Computed values

At the RPBE//rev-vdW-DF2 level, SiH(CH3)3* on Mo(110) at an acac precoverage of 2.3 nm⁻² (1.75 nm² cell, acac: acetylacetonate) (remark: the same calculation in rev-vdW-DF2 missed its lab check on clean surfaces; an adsorbed state may be short-lived; it may split as it lands; the layer has a lower arrangement that the search missed; the clean surface's cell may differ in width) shows a change in E_ads with respect to the pristine surface (positive = less strongly bound) of -0.13 eV.